clean GaAs(110), surface Ga atom (bonded to 3 As, and to Cl of the adsorbate; 0.2 Å below the adsorbate-free surface's top heavy atom) beside reacted SiH2Cl2 (split into ClH2Si (on As) and Cl (on Ga)), coverage 0.74 per nm² | r2SCAN+rVV10 (remark: other products may be lower) | shortest bond length Ga-As 2.43 Å | longest bond length Ga-As 2.55 Å | bond length Ga-Cl (to the adsorbate) 2.19 Å